Calculated properties

Zn substituting for Li in Na2Li2RuO4 in C2/m (1 in 6) was studied in r²SCAN+rVV10 (remark: not the ground state), where its cell spin magnetic moment equals 5 μ_B and its maximum local spin moment equals 1.093 μ_B.
The point defect C<sub>O</sub> (site 2 of 3) in thortveitite-type indium germanate in C2/m (7.14% C-doped) was studied in DFT-PBEsol, where its cell spin magnetic moment equals 2 μ_B and its maximum local spin moment equals 0.954 μ_B.